Calculated properties

When the (115) surface of Cu15AgGa4 [P4/mmm] is calculated with r2SCAN meta-GGA, the energy of hydrogen adsorption with the regularized-restored SCAN (r²SCAN) functional is -0.347 eV, the CO adsorption energy (r2SCAN) is -0.94 eV and the atomic hydrogen adsorption energy minus CO adsorption energy from the r²SCAN meta-GGA is 0.60 eV.
When monoclinic O12W2Y5 [C2/m] is calculated with r2SCAN+U, the modulus of rigidity (G) is 79 GPa and the E-modulus is 206 GPa.
When a manganese-on-aluminum substitution (MnAl) in tetragonal Al4C2SSe [I-4] is calculated with the study of a defect (r2SCAN, along one configuration coordinate), the defect luminescence FWHM at 300 K is 0.42 eV and the Huang-Rhys factor of the defect is 5.9.
We ran r2SCAN meta-GGA on rhombohedral AlAsGaP [R3m] and found that its ΔH_f is -0.6 eV/atom.
We ran r2SCAN meta-GGA on the (0001) surface of ScCd3 [P63/mmc] and found that its E_surf is 0.9 J/m².
When tetragonal Cu5P7Sm4 [I-42m] is calculated with HSE06 hybrid DFT (remark: 4f levels left out), the computed band gap E_g is 0.0 eV.
When As2Se3 [C2/m] is calculated with r2SCAN+rVV10, the mass per unit volume is 5.31 g cm⁻³, the decomposition energy (negative if stable) is 14 meV atom⁻¹ and the cohesive energy is 2.97 eV/atom. In experiments on As2Se3 (amorphous), the density is 4.62 g/cm³ (290 K). In experiments on As2Se3 (phase not stated), the cohesive energy is 2.93 eV per atom (heats of formation).
When CeRu4Sb12 [Im-3] is calculated with r2SCAN meta-GGA, the ΔH_f is -0.4 eV/atom.